DFT results

Task: estimate the r2SCAN+rVV10 result for wurtzite CdTe (remark: doubtful: it includes the strain energy of another functional's geometry).
Answer: E_form -0.51 eV per atom
In the lab, CdTe (zincblende, F-43m) shows a formation enthalpy of -100 kJ/mol.

Task: estimate the PBEsol result for TiNbVN3 (space group P-6m2) (P-6m2 order with 14% unlike pairs) (remark: doubtful: it includes the strain energy of another functional's geometry).
Answer: E_form -1.37 eV per atom

Task: estimate the revTPSS result for HfSnSe4 (space group Pmn21) (at 20 GPa).
Answer: DOS near E_F (about ±0.4 eV) 0.174 states/eV per atom

Task: estimate the r2SCAN+rVV10 result for HfZr3Se8 (space group P-4m2).
Answer: volume per atom 23.8 Å^3/atom

Task: estimate the PET-MAD-S 1.6 (machine-learned potential) result for BeGeCTe (space group I2_12_12_1, #24) (remark: without LO-TO splitting).
Answer: highest Γ-point phonon frequency 608 1/cm

Task: estimate the PBEsol result for RuNbN2 (space group P2/m) (remark: doubtful: it includes the strain energy of another functional's geometry).
Answer: E_form -0.57 eV per atom

Task: estimate the PBEsol result for Sn2SSe (space group Pmmn) (remark: without LO-TO splitting).
Answer: highest Γ-point phonon frequency 183 1/cm

Task: estimate the r²SCAN result for Rb12IClBr10 (space group C2/m, #12) (under 4.5 GPa).
Answer: maximum first-shell bond length around iodine 3.930 angstrom and relative change in volume ΔV/V_0 -15.72 %

Task: estimate the rVV10 result for GeBiGa3Te7 (space group P3m1, #156) (+1.5% (0001) biaxial strain).
Answer: E_strain 2.069 meV atom⁻¹ and average in-plane stress (σ_xx + σ_yy)/2 (tensile > 0) 0.631 GPa

Task: estimate the optB86b-vdW result for RhAl (space group P3m1, #156).
Answer: DOS near E_F (about ±0.2 eV) 0.610 states/eV per atom

Q: What does r²SCAN give for Cu2ZnGeTe4 (space group I-42m, #121) (+2% (100) biaxial strain)?
A: The lattice constant c is 12.22 angstrom, the crystal density is 5.817 g/cm3, the mean nearest-neighbour distance is 2.595 angstrom, the smallest first-neighbour distance of tellurium is 2.570 angstrom, the maximum first-shell bond length around tellurium is 2.682 angstrom and the out-of-plane strain ε_⊥ for the (100) orientation is -2.202 %.
Experimentally, unstrained Cu2ZnGeTe4 (I-42m) has c = 11.848 Å (reported as stannite, Cu/Zn disorder likely, X-ray diffraction). Experimentally, unstrained Cu2ZnGeTe4 (stannite, I-42m) has a density of 6.067 g/cm³ (300 K, X-ray).

Q: What does PBEsol give for AuAgCl2 (space group R3m, #160) (remark: without LO-TO splitting)?
A: The highest Γ-point phonon frequency is 171 1/cm.

Q: What does PBEsol give for CdHgAsI (space group R3m, #160) (+2.25% (11-20) biaxial strain, out-of-plane dimension fixed)?
A: The E_strain is 6.327 meV atom⁻¹ and the average in-plane stress (σ_xx + σ_yy)/2 (tensile > 0) is 1.272 GPa.

Task: estimate the PBEsol result for YAlN2 (space group P4/mmm, #123).
Answer: volume per atom 11.9 Å^3/atom

Task: estimate the AM05 result for GaAlAs2 (space group P3m1, #156) (+1% (0001) biaxial strain).
Answer: calculated min. direct gap 0.615 eV

Task: estimate the PBE+D3(BJ) result for AgF2 (space group P4_2/mnm, #136).
Answer: DOS near E_F (about ±0.2 eV) 0.610 states/eV per atom and relative energy E_rel (reference: P21/c structure) 18.11 meV atom⁻¹

Q: What does SevenNet-0 (machine-learned potential) give for Ca2NCl (space group P-3m1)?
A: The volume per atom is 19.8 Å^3/atom.

Q: What does PBE give for Ag3Cu3Sn2 (space group Pm, #6)?
A: The DOS near E_F (about ±0.2 eV) is 0.259 states/eV per atom.

Q: What does PBE give for PtIn2 (space group I4/mcm)?
A: The stiffness matrix element C33 is 175.2 GPa, the stiffness matrix element C44 is 23.74 GPa, the ν (Hill average) is 0.340, the aggregate compressional wave velocity V_P is 3.469 km/s, the speed of sound (shear waves, polycrystal) is 1.709 km/s and the θ_D^el is 206.6 K.

Task: estimate the EAM (force field) result for Co2PdNi4 (space group R-3m).
Answer: bulk modulus 174 GPa

Task: estimate the PBEsol result for RuCo2NiSi8 (space group P4/mmm, #123).
Answer: DOS near E_F (about ±0.4 eV) 0.355 states/eV per atom

Q: What does PBEsol give for Sn2Ge5Si (space group I-42m, #121) (+1% (001) biaxial strain)?
A: The a-axis length is 5.909 angstrom, the lattice constant c is 11.68 angstrom, the crystal density is 5.120 g/cm3, the mean nearest-neighbour distance is 2.501 angstrom, the smallest first-neighbour distance of silicon is 2.451 angstrom and the maximum first-shell bond length around silicon is 2.451 angstrom.

Q: What does MACE-MPA-0+D3(BJ) (machine-learned potential) give for CuAlTi2O6 (space group R3, #146)?
A: The volume per atom is 9.9 Å^3/atom.

Task: estimate the LDA result for a sheet of Sc2Sb2Se3Te3 (remark: doubtful).
Answer: ionization potential (IP) 5.57 eV

Task: estimate the PBEsol result for KYSn2O6 (space group P4/mmm, #123).
Answer: volume per atom 13.0 Å^3/atom

Task: estimate the PBE result for SiGe (space group Pmma) (+0.5% biaxial strain in the (001) plane).
Answer: a-axis length 3.976 angstrom, cell parameter along the b axis 3.982 angstrom, lattice constant c 5.578 angstrom, crystal density 3.787 g/cm3, mean nearest-neighbour distance 2.410 angstrom and smallest first-neighbour distance of silicon 2.391 angstrom

Q: What does SevenNet-l3i5+D3(BJ) (machine-learned potential) give for BiScAl2O6 (space group I-42m) (remark: without LO-TO splitting)?
A: The highest Γ-point phonon frequency is 755 1/cm.

Task: estimate the rev-vdW-DF2 result for CdBi4Te7 (space group P-3m1) (at 4 GPa).
Answer: a-axis length 4.314 angstrom, lattice constant c 22.96 angstrom, crystal density 8.262 g/cm3, mean nearest-neighbour distance 3.036 angstrom and average of the 6 shortest interatomic distances from the Cd site 2.975 angstrom

Task: estimate the r²SCAN result for Mn2Te3O8 (space group C2/c, #15).
Answer: net magnetic moment μ 0.00 μB/atom

Task: estimate the HSE06 result for HfZr2TiO8 (space group I-42m, #121).
Answer: calculated bandgap 5.08 eV

Q: What does PBE give for Pb4CdSe3Te2 (space group Cm)?
A: The lowest Γ-point phonon frequency excluding acoustic modes (imaginary reported as negative) is 25.93 1/cm.

Task: estimate the LDA result for WAs2O7 (space group P21/c).
Answer: a-axis length 7.148 angstrom, cell parameter along the b axis 7.360 angstrom, lattice constant c 10.41 angstrom, crystal density 5.444 g/cm3, mean nearest-neighbour distance 1.741 angstrom and ∠(a, c) of the conventional cell 97.04 deg